First-principles data

compound & case & method & remark & ΔE$_{B}$(O 1s, initial state) with respect to the pristine-film O average [eV] & initial-state contribution to the O 1s binding energy shift, referenced to the same atom with no defect present [eV] \\
\hline
non-crystalline InGaZnO$_{4}$ formed by cooling at 270 kelvin per picosecond & O atom (bonded to 1 In, 1 Ga and 1 Zn; 3.71 Å from the defect) at an O vacancy holding one H (charge -1; as H on metal; the missing O was bonded to 2 In, 1 Ga and 1 Zn; nearest metals In at 1.9 Å, Ga at 1.9 Å, Zn at 2.0 Å, In at 2.7 Å and Ga at 3.6 Å) & DFT (r2SCAN) & not checked against measurements; a learned potential made the glass; it may ionize in a larger cell; metals trap two of the electrons, and in HSE06 such forms are almost never as stable as charge +1; without the cell's charged background, about 0.2 eV higher per unit of positive charge; with the core hole its sign may differ & 0.35 & 0.08 \\